Simulation summary

Cu2InAlO4 (space group Imm2), (100)-plane biaxial strain: -0.5% by GGA-PBE (remark: doubtful) => reciprocal of the direction-averaged inverse hole effective mass 3.208 mₑ
AlN (space group P63/mmc), uniaxial strain ε = -0.75% along [11-20] by GGA-PBE => reciprocal of the direction-averaged inverse hole effective mass 0.660 mₑ, energy relative to the unstrained structure 0.836 meV atom⁻¹, uniaxial stress (tension positive) -4.012 GPa
TiO2 (space group P6222) by revPBE (remark: doubtful) => reciprocal of the direction-averaged inverse hole effective mass 1.696 mₑ; vs lab value: TiO2 (anatase, I41/amd): hole mass 0.8 m_e
PbSnHfZrO6 (space group F-43m) by vdW-DF2 => reciprocal of the direction-averaged inverse hole effective mass 0.468 mₑ
Sc2AlN3 (space group Immm) by GGA-PBEsol => reciprocal of the direction-averaged inverse hole effective mass 0.396 mₑ, Hill shear modulus 159.7 GPa, E_Hill 386.4 GPa, VRH Poisson's ratio 0.210, longitudinal wave velocity of the polycrystalline aggregate 10.08 km s⁻¹
Sn2SSe (space group Pmn21) by vdW-DF-C09 => reciprocal of the direction-averaged inverse hole effective mass 0.251 mₑ
CuGaSiO4 (space group Cc), (001)-plane biaxial strain: -0.5% by GGA-PBE => reciprocal of the direction-averaged inverse hole effective mass 3.631 mₑ, energy relative to the unstrained structure 0.279 meV atom⁻¹, average in-plane normal stress (+ tensile, − compressive) -0.773 GPa
ZnSiO3 (space group Imm2), (010)-plane biaxial strain: +2% by GGA-PBEsol => reciprocal of the direction-averaged inverse hole effective mass 0.955 mₑ, average in-plane normal stress (+ tensile, − compressive) 9.705 GPa